Simulation summary

iridium (space group Fm-3m), Zn randomly substituted for Ir, 2.9 defects per 100 lattice sites | DFT-PBEsol | smallest nearest-neighbour separation between zinc atoms: 2.67 Å | minimum Zn–Ir nearest-neighbor distance: 2.69 Å | smallest nearest-neighbour separation between iridium atoms: 2.67 Å